Calculated properties

layered lithium niobite, (11$\bar{2}$0) face, 4.3 Å thick layer by GGA-PBE (remark: doubtful: it includes the strain energy of another functional's geometry) → surface energy 2.16 J/m2